First-principles data

| Formula | Case | Theory | Remark | Result |
|---|---|---|---|---|
| N_O in amorphous In-Ga-Zn-O (In:Ga:Zn = 2:3:1) | charge -1, as a nitride ion, with N bonded to Ga at 1.90 Å, Ga at 1.90 Å, Zn at 2.05 Å, In at 2.10 Å | r2SCAN | a learned potential made the glass | highest harmonic vibrational frequency of the defect atoms (host fixed) 687 1/cm; Bader charge q_Bader of that N -1.56 e |
| amorphous InGaZnO₄ | O atom (bonded to 3 In; 3.06 Å from the defect) at interstitial H (charge -1; as H on metal; nearest metals Zn at 1.6 Å, In at 2.1 Å, Zn at 2.8 Å, In at 3.0 Å and Ga at 3.3 Å) | HSE06 on r²SCAN geometries | such values missed their lab check; a learned potential made the glass; usually not the lowest form at this charge | oxygen-17 quadrupolar coupling C_Q 5.02 MHz |
| hydroxylated (111) surface of bixbyite-type Y₂O₃, bearing 3.1 bridging OH groups per square nanometre | reaction O-H* + MoO2Cl2 → O-MoO2Cl* + HCl (first ligand exchange), 1.94 nm² slab cell | RPBE//r²SCAN+rVV10 | r2SCAN+rVV10 missed its lab check on barriers; a higher saddle may lie on the way; a lower path may exist | barrier height referenced to the adsorbed state 1.39 eV; ΔE‡ measured from the infinitely separated reactants 0.06 eV; reverse barrier from the adsorbed products 0.53 eV |
| the reaction CH3N* → CH3* + N* on Al-terminated γ-TiAl(110) | - | RPBE//rev-vdW-DF2 | not checked against measurements | reaction energy with each species adsorbed separately -0.73 eV |